1. pristine TiN(100), reaction Ru(cymene)(chd) → Ru(chd)* + cymene* (Ru(cymene)(chd) = (1,3-cyclohexadiene)(p-cymene)ruthenium) at a full inhibitor layer of acetic acid (bound by AcOH → C2H3O2* + ½ H2; 5.6 per nm²), less one molecule per cell,, 1.78 nm² supercell, gas pressure 10 Pa: transition-state theory on optB88-vdW//r2SCAN+rVV10 (remark: not checked against measurements; from a constrained structure, not a true saddle; the final products' energy is unknown; with estimated vibrations) log10 of the net rate per site in s⁻¹ at 150 °C, for this reaction in the absence of competing ones -48.1, log10 of the net rate per site in s⁻¹ at 250 °C, for this reaction in the absence of competing ones -39.3, log10 of the net rate per site in s⁻¹ at 350 °C, for this reaction in the absence of competing ones -33.4
2. clean W(110), reaction Si2Cl6 → Si(SiCl3)Cl2* + Cl* at a full inhibitor layer of aniline (bound by aniline → C6H6N* + ½ H2; 2.7 per nm²), less one molecule per cell,, 1.48 nm² supercell, gas pressure 10 Pa: transition-state theory on r2SCAN+rVV10 (remark: not checked against measurements; other bonds change too; with estimated vibrations) log10 of the net rate per site in s⁻¹ at 250 °C, for this reaction in the absence of competing ones 4.1, log10 of the net rate per site in s⁻¹ at 400 °C, for this reaction in the absence of competing ones 4.1, log10 of the net rate per site in s⁻¹ at 550 °C, for this reaction in the absence of competing ones 4.0
3. amorphous Si<sub>2</sub>N<sub>2</sub>O surface terminated with 1.7 NH<sub>2</sub>, 3.4 OH and 3.4 NH groups per nm², reaction O-H* + Ru(EtCp)2 → O-Ru(EtCp)* + EtCpH (Ru(EtCp)2 = bis(ethylcyclopentadienyl)ruthenium) at a full inhibitor layer of (dimethylamino)trimethylsilane (bound by SiMe3(NMe2) + H* → SiC3H9* + C2H7N; 2.5 per nm²), 1.18 nm² supercell, gas pressure 10 Pa: transition-state theory on HSE06-D3(BJ)//r2SCAN+rVV10 (remark: not checked against measurements; from a constrained structure, not a true saddle; its edge-sharing tetrahedra may be unusually reactive; one patch of a glass that a learned potential made; the final products' energy is unknown; the slab has a lower form; with estimated vibrations) log10 of the net rate per site in s⁻¹ at 150 °C, for this reaction in the absence of competing ones -54.2, log10 of the net rate per site in s⁻¹ at 250 °C, for this reaction in the absence of competing ones -44.1, log10 of the net rate per site in s⁻¹ at 350 °C, for this reaction in the absence of competing ones -37.3
4. (2×1)-reconstructed Si(100) with each dimer capped by one NH<sub>2</sub> and one H (NH<sub>2</sub> groups all on the same side of the row), reaction N-H* + HfCl4 → N-HfCl3* + HCl, 1.18 nm² supercell, gas pressure 10 Pa: transition-state theory on HSE06-D3(BJ)//r2SCAN+rVV10 (remark: r2SCAN+rVV10 missed its lab check on sticking probabilities; the adsorbed by-product has given its proton to another atom; with estimated vibrations) log10 of the net rate per site in s⁻¹ at 150 °C, for this reaction in the absence of competing ones -8.8, log10 of the net rate per site in s⁻¹ at 250 °C, for this reaction in the absence of competing ones -4.0, log10 of the net rate per site in s⁻¹ at 350 °C, for this reaction in the absence of competing ones -0.9, log10 of the net rate per site in s⁻¹ at 450 °C, for this reaction in the absence of competing ones 0.2
5. amorphous HfO<sub>2</sub> with 6.7 OH/nm², reaction Hf(NO3)4 → Hf(NO3)3* + NO3* at a full inhibitor layer of aniline (bound by aniline + OH* → C6H6N* + H2O; 4.2 per nm²), 1.19 nm² supercell, gas pressure 10 Pa: transition-state theory on optB88-vdW//r2SCAN+rVV10 (remark: not checked against measurements; a higher saddle may lie on the way; from a constrained structure, not a true saddle; one patch of a glass that a learned potential made; other bonds change too; the product can fall back, so it assumes a further step that takes 1 s; with estimated vibrations) log10 of the net rate per site in s⁻¹ at 150 °C, for this reaction in the absence of competing ones -29.5, log10 of the net rate per site in s⁻¹ at 250 °C, for this reaction in the absence of competing ones -26.9, log10 of the net rate per site in s⁻¹ at 350 °C, for this reaction in the absence of competing ones -25.1
6. clean Pt(111), reaction [C4H9O3P]H* + Hf(NMe2)4 → [C4H9O3P]Hf(NMe2)3* + HNMe2 (Hf(NMe2)4 = tetrakis(dimethylamido)hafnium) at a full inhibitor layer of butylphosphonic acid (bound by BuPO3H2 → PC4H10O3* + ½ H2; 4.8 per nm²), less one molecule per cell,, 1.67 nm² supercell, gas pressure 10 Pa: transition-state theory on r2SCAN+rVV10 (remark: not checked against measurements; an upper limit; the reference layer relaxed to a lower form; with estimated vibrations) log10 of the net rate per site in s⁻¹ at 150 °C, for this reaction in the absence of competing ones 4.1, log10 of the net rate per site in s⁻¹ at 250 °C, for this reaction in the absence of competing ones 4.1, log10 of the net rate per site in s⁻¹ at 350 °C, for this reaction in the absence of competing ones 4.0
7. amorphous Al<sub>2</sub>O<sub>3</sub> with 7.2 OH/nm², reaction O-H* + Ru(C6H6)(chd) → O-Ru(C6H6)(chd·H)* (Ru(C6H6)(chd) = (benzene)(1,3-cyclohexadiene)ruthenium), 1.11 nm² supercell, gas pressure 10 Pa: transition-state theory on rev-vdW-DF2//r2SCAN+rVV10 (remark: this method missed its lab check on sticking probabilities; a lower path may exist; includes a surface proton's move; one patch of a glass that a learned potential made; other bonds change too; the product can fall back, so it assumes a further step that takes 1 s; the slab has a lower form) log10 of the net rate per site in s⁻¹ at 150 °C, for this reaction in the absence of competing ones -5.6, log10 of the net rate per site in s⁻¹ at 250 °C, for this reaction in the absence of competing ones -7.4, log10 of the net rate per site in s⁻¹ at 350 °C, for this reaction in the absence of competing ones -8.7, log10 of the net rate per site in s⁻¹ at 450 °C, for this reaction in the absence of competing ones -9.6
8. clean Cu(111), reaction HfCp2Me2 → Hf(C5H5)2Me* + Me* (HfCp2Me2 = bis(cyclopentadienyl)dimethylhafnium) at a full inhibitor layer of 3-hexyne (bound by hexyne → C6H9* + ½ H2; 2.7 per nm²), 1.48 nm² supercell, gas pressure 10 Pa: transition-state theory on r2SCAN+rVV10 (remark: not checked against measurements; a product has no bond to the surface, and might desorb; from a constrained structure, not a true saddle; the inhibitors move aside, over an unknown barrier; the product can fall back, so it assumes a further step that takes 1 s; with estimated vibrations) log10 of the net rate per site in s⁻¹ at 150 °C, for this reaction in the absence of competing ones -24.4, log10 of the net rate per site in s⁻¹ at 250 °C, for this reaction in the absence of competing ones -22.5, log10 of the net rate per site in s⁻¹ at 350 °C, for this reaction in the absence of competing ones -21.1